Computed values

| crystal | space group | system | theory | result |
|---|---|---|---|---|
| V4ZnAlC2 | P-6m2 | - | r²SCAN | unit cell dimension a 2.896 angstrom; lattice parameter c 13.04 angstrom; mass density 5.611 g cm⁻³; avg. NN distance rNN 2.182 angstrom; smallest interatomic separation 1.991 angstrom |
| γ-TiAl | P4/mmm, No. 123 | Mg substitutional on Al (Mg_Al), with 6.25% magnesium | r²SCAN | unit cell dimension a 2.822 angstrom; lattice parameter c 4.072 angstrom; ⟨d⟩ from the doped site to its 12 NNs 2.887 angstrom; volume change per atom 0.985 % |
| In6NP3As2 | Pm, No. 6 | - | r²SCAN | unit cell dimension a 7.139 angstrom; b 4.114 angstrom; lattice parameter c 10.06 angstrom |
| NbMnPd14 | P4/mmm, No. 123 | - | PBEsol | unit cell dimension a 5.493 angstrom; lattice parameter c 7.743 angstrom |
| thortveitite (Sc2Si2O7) | - | Y substitutional on Sc (Y_Sc), substitution level 1/6 | HSE06 | unit cell dimension a 6.566 angstrom; b 8.578 angstrom; lattice parameter c 4.688 angstrom; ⟨d⟩ from the doped site to its 6 NNs 2.279 angstrom; volume change per atom 1.615 % |
| FrRb2Br3 | P-3m1, No. 164 | - | r²SCAN | unit cell dimension a 5.006 angstrom; lattice parameter c 12.39 angstrom |
| CaMo2O4 | Imma | Cr substituting for Mo, 1 in 8 | HSE06 | unit cell dimension a 6.768 angstrom; lattice parameter c 7.366 angstrom; ⟨d⟩ from the doped site to its 6 NNs 2.024 angstrom; volume change per atom -0.913 % |
| Ge5Si | R32, No. 155 | Sn substitutional on Si (Sn_Si), substitution level 1/8 | r²SCAN | unit cell dimension a 6.893 angstrom; lattice parameter c 19.74 angstrom; ⟨d⟩ from the doped site to its 4 NNs 2.582 angstrom; volume change per atom 1.306 % |